Task: estimate the r²SCAN result for the (100) surface of Sc3GaC [Pm-3m] (ending in ScGa over Sc2C and, on the other side, ending in Sc2C over ScGa).
Answer: mean surface energy 1.58 J/m² and mean tensile surface stress averaged over directions 0.6 N/m

Q: What does r²SCAN give for the (011) surface of Ta4W3Fe [Pmmm] (ending in TaFe over TaW and, on the other side, ending in TaW over TaW and TaW)?
A: The mean surface energy is 3.32 J/m² and the mean tensile surface stress averaged over directions is 2.4 N/m.

Q: What does r²SCAN give for C on Al's site next to Ga on Al's site in α-Al2O3 [R-3c] (remark: C_Al–Ga_Al(-4) has rearranged away from the named sites; the host may rearrange around C_Al–Ga_Al(-4); C_Al–Ga_Al(-4) may not be converged)?
A: The metastable transition level above valence band (-3/-4) is 5.12 eV.

Task: estimate the r²SCAN result for the neutral O vacancy in Sc2O [I41/amd] (at the O-rich extreme).
Answer: unrelaxed formation energy 6.90 eV and change of net moment 0.0 μB

Q: What does HSE give for a Li atom occupying a Be lattice site in Na2BeSiO4 [P21/c] (remark: further charges may be stable)?
A: The transition level above valence band (0/-1) is 0.98 eV and the transition level below conduction band (0/-1) is 5.55 eV.

Task: estimate the r²SCAN result for the (102) surface of KNbF6 [P42/mcm] (ending in F over F and F, from the bulk band edges).
Answer: ionization energy 10.04 eV

Task: estimate the r²SCAN+rVV10 result for a neutral Hg vacancy in HgCdTe2 [P-4m2] (Hg-rich).
Answer: formation energy 1.49 eV

Q: What does r²SCAN+rVV10 give for the (001) facet of KPb2Br5 [I4/mcm] (outermost layer half a plane of K, subsurface 2 Br)?
A: The surface energy is 0.22 J/m2.

Q: What does r²SCAN give for the (110) facet of MgCu2 [Fd-3m] (outermost layer MgCu, subsurface Cu)?
A: The work function is 3.92 eV.

Task: estimate the r²SCAN+rVV10 result for a self-trapped electron in Cs2Rb3Br5 [C2/m] (remark: no self-trapped carrier was found).
Answer: trapping energy 0.00 eV

Task: estimate the r²SCAN result for the (10-14) facet of ScIn(BO3)2 [R-3] (outermost layer 2 O, subsurface ScInB2O2).
Answer: surface energy 0.95 J/m2

Q: What does r²SCAN with HSE06 band edges give for a N-on-O antisite in Zr2ON2 [P1] (Wyck. 1a, frac. coords. 0.29 0.3 0.82, most defect-favoring growth limit) (remark: further charges may be stable)?
A: The formation energy with Fermi level at valence band top (charge 0) is 2.18 eV and the formation energy with Fermi level at valence band top (charge -1) is 2.22 eV.

Q: What does r²SCAN with HSE06 band edges give for a Ti atom occupying a Ta lattice site in Ba2LaTaO6 [C2/m]?
A: The transition level above valence band (-1/-2) is 5.00 eV and the transition level below conduction band (-1/-2) is 0.10 eV.

Q: What does r²SCAN give for the (001) facet of Y3RhSi3 [C2/m] (outermost layer Si, subsurface Y)?
A: The work function is 3.10 eV.

Task: estimate the r²SCAN+rVV10 with HSE06 band edges result for a Sn atom occupying an In lattice site in HgIn4As4Se [R3m] (Wyck. 3a, frac. coords. 0 0 0.4, most defect-favoring growth limit) (remark: Its formation energy is below zero at every Fermi level, so either the crystal takes up this defect in bulk, or a competing phase that would limit it isn't listed).
Answer: formation energy with Fermi level in mid gap -0.34 eV

Q: What does r²SCAN+rVV10 with HSE06 band edges give for a P atom occupying a S lattice site in AuAsS [Pca21] (defect formation energy minimized over growth conditions)?
A: The formation energy with Fermi level in mid gap is 0.66 eV.